DFT results

Compound & System & Functional & Remark & Result \\
\hline
amorphous phase of In-Ga-Zn-O with 1:3:2 cation stoichiometry & Ga atom (neighbours O at 1.84, 1.89, 2.03 and 2.13 Å; H at 1.62 Å; nearest metal Zn at 2.83 Å; 1.62 Å from the defect) at an O vacancy holding one H (charge +1; as H on metal; the missing O was bonded to 3 Ga and 1 Zn; nearest metals Ga at 1.8 Å, Ga at 2.2 Å, Ga at 2.3 Å, Zn at 2.3 Å and Ga at 2.9 Å) & r2SCAN ΔSCF & not checked against measurements; a learned potential made the glass; without the cell's charged background, about 0.2 eV higher per unit of positive charge & E$_B$(Ga 2p) − ⟨E$_B$(Ga 2p, defect-free film)⟩ 0.13 eV \\
180° domain wall on the (21-30) plane in wurtzite CdSe & IDB*, kink density 1 per 2.5 cells, wall displacement via kink migration, ε$_{xx}$ = ε$_{yy}$ = +3% with z along the polar axis & PBEsol & not checked against measurements & DW energy 79.4 mJ/m²; domain-wall migration barrier per unit area 49.4 mJ/m²; ΔP (across the wall) 90.6 μC/cm² \\